Calculated properties

Crystal; System; Method; Remark; Result
a-Al2O3 with a surface OH coverage of 7.2 per nm²; "Mo(CO)6 adsorbed on a full inhibitor layer of butylphosphonic acid (bound by BuPO3H2 + OH* → PC4H10O3* + H2O; 5.4 per nm²), less one molecule per cell,, surface cell area 1.11 nm²"; transition-state theory on ωB97M-V//r2SCAN+rVV10; "not checked against measurements; one patch of a glass that a learned potential made; the reference layer relaxed to a lower form; the slab has a lower form; with estimated vibrations"; "Ea(molecular desorption, 250 °C) in the Arrhenius rate law 0.60 eV; log10(k_des/s⁻¹) for molecular desorption at 150 °C 9.3; log10(k_des/s⁻¹) for molecular desorption at 250 °C 10.7; log10(k_des/s⁻¹) for molecular desorption at 350 °C 11.6"
amorphous Si3N4 with 4.3 F and 4.3 NH per nm²; aniline adsorbed, 1.16 nm² cell; transition-state theory on r2SCAN+rVV10; "not checked against measurements; one patch of a glass that a learned potential made; the slab has a lower form"; "Ea(molecular desorption, 250 °C) in the Arrhenius rate law 0.78 eV; lg(A/s⁻¹) for desorption of the undissociated molecule, T = 250 °C 18.4; log10(k_des/s⁻¹) for molecular desorption at 150 °C 9.0; log10(k_des/s⁻¹) for molecular desorption at 250 °C 10.8; log10(k_des/s⁻¹) for molecular desorption at 350 °C 12.0; log10(k_des/s⁻¹) for molecular desorption at 450 °C 12.9"
a-SiO2 with a surface OH coverage of 4.1 per nm²; "MoO2Cl2 adsorbed on a full inhibitor layer of dichlorodimethylsilane (bound by SiMe2Cl2 + H* → SiC2H6Cl* + HCl; 2.8 per nm²), less one molecule per cell,, surface cell area 1.45 nm²"; transition-state theory on r2SCAN+rVV10; "not checked against measurements; one patch of a glass that a learned potential made; the slab has a lower form; with estimated vibrations"; "Ea(molecular desorption, 400 °C) in the Arrhenius rate law 0.70 eV; lg(A/s⁻¹) for desorption of the undissociated molecule, T = 400 °C 17.6; log10(k_des/s⁻¹) for molecular desorption at 250 °C 10.9; log10(k_des/s⁻¹) for molecular desorption at 400 °C 12.4"
clean Ru(0001) surface; "HfCl4 adsorbed on a full inhibitor layer of trimethylamine (bound by NMe3 → C3H8N* + ½ H2; 3.2 per nm²), less one molecule per cell,, surface cell area 1.57 nm²"; transition-state theory on r2SCAN+rVV10; "not checked against measurements; with estimated vibrations"; "Ea(molecular desorption, 250 °C) in the Arrhenius rate law 2.42 eV; lg(A/s⁻¹) for desorption of the undissociated molecule, T = 250 °C 17.6; log10(k_des/s⁻¹) for molecular desorption at 150 °C -11.3; log10(k_des/s⁻¹) for molecular desorption at 250 °C -5.8; log10(k_des/s⁻¹) for molecular desorption at 350 °C -2.0"
clean W(110) surface; "HfCl4 adsorbed on a full inhibitor layer of dichlorodimethylsilane (bound by SiMe2Cl2 → SiC2H6* + 2 Cl*; 2.0 per nm²), less one molecule per cell,, surface cell area 1.48 nm²"; transition-state theory on optB88-vdW//r2SCAN+rVV10; "not checked against measurements; the inhibitors move aside, over an unknown barrier; with estimated vibrations"; "Ea(molecular desorption, 250 °C) in the Arrhenius rate law 2.63 eV; log10(k_des/s⁻¹) for molecular desorption at 150 °C -13.0; log10(k_des/s⁻¹) for molecular desorption at 250 °C -7.0; log10(k_des/s⁻¹) for molecular desorption at 350 °C -3.0"
clean Mo(110) surface; pyridine adsorbed, surface cell area 1.12 nm²; transition-state theory on optB88-vdW//r2SCAN+rVV10; not checked against measurements; "Ea(molecular desorption, 250 °C) in the Arrhenius rate law 2.67 eV; log10(k_des/s⁻¹) for molecular desorption at 150 °C -13.6; log10(k_des/s⁻¹) for molecular desorption at 250 °C -7.4; log10(k_des/s⁻¹) for molecular desorption at 350 °C -3.3; log10(k_des/s⁻¹) for molecular desorption at 450 °C -0.4"
amorphous HfO2 with 6.7 OH per nm²; CF3COOH adsorbed, 1.19 nm² cell; transition-state theory on rev-vdW-DF2//r2SCAN+rVV10; "not checked against measurements; one patch of a glass that a learned potential made"; "Ea(molecular desorption, 250 °C) in the Arrhenius rate law 0.95 eV; log10(k_des/s⁻¹) for molecular desorption at 150 °C 6.9; log10(k_des/s⁻¹) for molecular desorption at 250 °C 9.1; log10(k_des/s⁻¹) for molecular desorption at 350 °C 10.5; log10(k_des/s⁻¹) for molecular desorption at 450 °C 11.6"